TaZnSi₂ in P4/mmm, cell parameters taken from TaZnAl₂ by DFT (r2SCAN) => mean nearest-neighbour distance 2.771 Å, mean distance between the silicon site and the 12 closest atoms 2.783 Å
zinc-blende Si₀.₅Ge₀.₅, (110)-plane biaxial strain: +2.4%, cell clamped out of plane by DFT (r2SCAN) => mean nearest-neighbour distance 2.428 Å, shortest Ge–X distance (X in the first shell) 2.428 Å, maximum distance from Ge to its first-shell neighbors 2.450 Å
YAuSO in Cm by DFT (PBEsol) (remark: doubtful) => mean nearest-neighbour distance 2.148 Å, nearest-neighbor distance averaged over O atoms 2.041 Å, nearest-neighbor distance averaged over S atoms 2.238 Å
Rb₂HgSe₂ in I4/mmm, cell parameters taken from K₂HgSe₂ by DFT (PBEsol) => mean nearest-neighbour distance 2.783 Å, mean distance between the rubidium site and the 5 closest atoms 3.334 Å
wurtzite zinc sulfide, ε = -4.5% along [11̄00], all other strain components zero by DFT (r2SCAN) => mean nearest-neighbour distance 2.291 Å, shortest S–X distance (X in the first shell) 2.291 Å, maximum distance from S to its first-shell neighbors 2.306 Å
Ca₂LaTaO₆ in R3̄, cell parameters taken from Sr₂LaTaO₆ by DFT (r2SCAN) => mean nearest-neighbour distance 2.141 Å, mean distance between the calcium site and the 6 closest atoms 2.456 Å
Bi₃SbO₂Te₄ in Cm, cell parameters taken from Bi₃SbO₂Se₄ by DFT (r2SCAN) => mean nearest-neighbour distance 2.488 Å, average Te-site bond length (first coordination sphere) 3.184 Å
Mg3Zn2O5 in C2/m, +1.5% biaxial strain in the (010) plane, other dimensions held by hybrid DFT (HSE06) => mean nearest-neighbour distance 2.127 Å, shortest Mg–X distance (X in the first shell) 2.119 Å, maximum distance from Mg to its first-shell neighbors 2.149 Å
Pd5Pt in P4/mmm, on the lattice of Pd5Ni by DFT (PBEsol) => mean nearest-neighbour distance 2.688 Å, mean distance between the platinum site and the 12 closest atoms 2.709 Å
Te₂Se in P6₃mc, ε = +3% along [11̄00], all other strain components zero by HSE06+D3 => mean nearest-neighbour distance 2.864 Å, shortest Te–X distance (X in the first shell) 2.810 Å, maximum distance from Te to its first-shell neighbors 2.999 Å
LaPdAuZn in R3m, on the lattice of LaPdCuZn by DFT (r2SCAN) => mean nearest-neighbour distance 2.715 Å, mean distance between the gold site and the 10 closest atoms 2.887 Å
MoRu2 in C2/c, on the lattice of MoNi2 by DFT (PBEsol) => mean nearest-neighbour distance 2.530 Å, mean distance between the ruthenium site and the 12 closest atoms 2.564 Å
Ta₂O₅ (tantalum pentoxide) in Cmmm, [100], [010] shear strain component = +2.4% by DFT (PBEsol) => mean nearest-neighbour distance 1.932 Å, shortest Ta–X distance (X in the first shell) 1.903 Å, maximum distance from Ta to its first-shell neighbors 2.193 Å
ordered PbHf₀.₅Zr₀.₅O₃ in P1, P = 6 GPa by DFT (PBEsol) (remark: doubtful) => mean nearest-neighbour distance 2.112 Å
awaruite (Ni₃Fe), (001)-plane biaxial strain: +2.4%, cell clamped out of plane by DFT (r2SCAN) => mean nearest-neighbour distance 2.515 Å, shortest Ni–X distance (X in the first shell) 2.515 Å, maximum distance from Ni to its first-shell neighbors 2.544 Å
Ba₂AuBi in Fm3̄m, cell parameters taken from Ba₂AuSb by DFT (r2SCAN) => mean nearest-neighbour distance 3.579 Å, mean distance between the bismuth site and the 8 closest atoms 3.579 Å